Computed values

surface reaction Ta(NH)Cl4(ads) → Ta(HCl)NCl3(ads) on N-terminated ε-TaN(10-11); harmonic transition-state theory on r2SCAN+rVV10//rev-vdW-DF2 (remark: the same calculation in rev-vdW-DF2 missed its lab check on barriers; the barrier may be too low, as DFT didn't follow the whole path; the barrier may be far too high, as the path may not begin at the reactant's lowest pose); log10 of the backward rate constant in s⁻¹ (300 °C) -0.8
adsorbate-free amorphous Al2O3, reaction Al* + TiF4(g) → [1 Ti in Al's place, with 1 F adsorbed]* + AlF3(g) at a top Al atom (originally bonded to 3 O), 1.11 nm^2 surface supercell; RPBE//r2SCAN+rVV10 (remark: not checked against measurements; one patch of a glass that a learned potential made); reaction energy of the conversion 0.09 eV
4H-silicon carbide, O at an interstitial site neighboring O at the C position, 4H polytype, charge +2, Cs symmetry, atom: the defect's O nearest to C, with 1 C and 1 Si as neighbours; DFT-r2SCAN; bond angle C-O-Si 121 degrees
ordered Sc0.125Al0.875N (No. 8), Ti at the Al position, chemically ordered alloy, host site 2a with 4-fold N coordination, d_avg = 1.91 Å, in the growth limit that most favors the defect, μ_Ti = -1.01 eV and μ_Al = -0.31 eV vs. the elements; r2SCAN with HSE06 band edges (remark: the host itself is unstable; the chemical potentials are unsure; an unsure finite-size correction; not checked against measurements); formation energy with Fermi level at valence band top (charge -3) 17.64 eV
aqueous cleavage of the Si-N bond of Si(NH2)3-NH2 (a cluster model of silicon nitride) by water (helped by NH4⁺), 3 additional explicit water molecules, 1 M etchant, associative mechanism; r2SCAN-D4/SMD//B3LYP-D4 (remark: this method missed its lab check); Gibbs energy of the reactant complex relative to the separated reactants (25 °C) -2.4 kJ/mol; Gibbs energy of the first transition state relative to the separated reactants (Si-O forms and H transfer, 25 °C) 33.8 kJ/mol; Gibbs energy of the intermediate relative to the separated reactants (adduct, 25 °C) -19.5 kJ/mol; Gibbs energy of the second transition state relative to the separated reactants (Si-N breaks, 25 °C) -11.2 kJ/mol; Gibbs energy of the product complex relative to the separated reactants (25 °C) -106.2 kJ/mol
the aqueous oxidation of the Si-Si bond of SiH2(OH)-Si(OH)3 (a cluster model of silicon) by H2O2, 3 further explicit waters, etchant at 1 mol/L, multistep oxidation; ωB97M-V/SMD//B3LYP-D4 (remark: this method missed its lab check); Gibbs energy barrier at 25 °C (largest rise from the reactants or any minimum reached first) 86.3 kJ/mol; log10 of the Eyring rate per bond in s⁻¹ (25 °C, 1 mol/L of etchant) -2.3; log10 of the second-order Eyring rate constant per bond in L mol⁻¹ s⁻¹ (25 °C, dilute limit) -2.3
SiH3F surface species on a Mo3Si(110) slab with silicon termination; rev-vdW-DF2 (remark: this method missed its lab check on binding energies); harmonic free energy of adsorption at 10 Pa (200 °C) -0.30 eV; harmonic free energy of adsorption at 10 Pa (300 °C) -0.05 eV; harmonic free energy of adsorption at 10 Pa (400 °C) 0.21 eV
low quartz (silica), Na at an interstitial site, charge 0, spin 1/2, about C1 symmetry, nucleus: O with 2 Si at 1.60 to 1.61 Å, 3.73 Å from the atom with the most spin; DFT-HSE06 (remark: this charge is never the stable one); net p spin on the atom (in its PAW sphere) 0.004 electrons
gas-phase dissociative electron attachment e⁻ + MoCpH(CO)3 → MoCpH(CO)2⁻ + CO; PBE0-D3(BJ)//ωB97X-D3(BJ) (remark: not checked against measurements); thermochemical threshold energy at 0 K 0.53 eV
TiN (titanium nitride) (No. 225), migration of the Cl interstitial, at the highest saddle point of the 3D migration path, Cl with 4 N and 4 Ti neighbors and host N off-site, while at the energy minimum Cl displaces one N and sits on its site; DFT-r2SCAN; Bader charge of Cl -0.62 e; Bader volume of Cl 12.5 Å³
H-covered InP(001)-2×2, reaction As4(g) → As4* (adsorption of a growth species), one H on each dimer, 1.39 nm² cell; rev-vdW-DF2//r2SCAN+rVV10 (remark: not checked against measurements); adsorption energy (negative if bound) -0.59 eV
clean GaAs(001)-c(4×4)α, reaction CBr4(g) → CBr3* + Br* (dissociative adsorption; CBr3 goes to the As atom and Br to the Ga atom) at the two atoms of one dimer (bare Ga and bare As), the dimer is the middle one of its block, 1.28 nm² cell; transition-state theory on r2SCAN+rVV10 (remark: this method missed its lab check on barriers); log10 of the rate of crossing the barrier in s⁻¹ (from the gas at 1 Torr, per free site, 550 °C) 4.2; log10 of the rate of crossing the barrier in s⁻¹ (from the gas at 1 Torr, per free site, 700 °C) 3.9; log10 of the rate constant of crossing the barrier in s⁻¹ (from the adsorbed state, 400 °C) 10.5; log10 of the rate constant of crossing the barrier in s⁻¹ (from the adsorbed state, 550 °C) 10.9; log10 of the rate constant of crossing the barrier in s⁻¹ (from the adsorbed state, 700 °C) 11.2
pristine RuAl(110), surface Ru atom (bonded to H, 6 Al and 4 Ru; level with the adsorbate-free surface's top heavy atom; one of 2 alike) beside intact adsorbed Zr(NMe2)4, adsorbate coverage of 1.00 per nm²; RPBE ΔSCF on r2SCAN+rVV10 geometries (remark: its lab check passed, but had no case like this; its calibration, in a metal, may not carry over); core-level Ru 3d5/2 binding energy (from the Fermi level, calibrated to one measured line) 278.58 eV
gas-phase reaction B(NiPr2)3 → B(NHiPr)(NiPr2)2 + propene; PBE0-D3(BJ); magnitude of the transition state's imaginary frequency 1056 cm-1; C-H distance in the transition state (breaking bond) 1.668 Å; N-C distance in the transition state (breaking bond) 1.616 Å; N-H distance in the transition state (forming bond) 1.145 Å
a 6-atom Ti cluster on monolayer 1T-HfS2, lowest form found, unreacted with the surface; DFT-PBEsol (remark: the same calculation in r2SCAN+rVV10 missed its lab check; its magnetic state differs between methods); binding energy per atom against isolated adatoms (positive if bound) -0.14 eV; energy to detach one atom as an isolated adatom -0.10 eV; energy per atom relative to the bulk metal 0.63 eV; binding energy per atom against free atoms (positive if bound) 5.19 eV; energy to split into adsorbed clusters of 4 and 2 atoms 0.50 eV; energy to split into adsorbed clusters of 3 and 3 atoms -0.52 eV
amorphous In-Ga-Zn-O (In:Ga:Zn = 2:1:1), O atom (bonded to 1 In, 1 Ga and 1 Zn; 2.49 Å from the defect) at an O vacancy holding one H (charge -1; as H on metal; the missing O was bonded to 2 In and 1 Ga; nearest metals Ga at 1.5 Å, In at 1.7 Å, In at 2.3 Å, Ga at 3.8 Å and In at 3.9 Å); DFT-r2SCAN (remark: not checked against measurements; a learned potential made the glass; metals trap two of the electrons, and in HSE06 such forms are almost never as stable as charge +1; without the cell's charged background, about 0.2 eV higher per unit of positive charge; with the core hole its sign may differ); initial-state O 1s binding-energy shift (relative to its element's mean in the defect-free film) -0.07 eV; initial-state O 1s binding-energy shift (relative to the same atom without the defect) 0.06 eV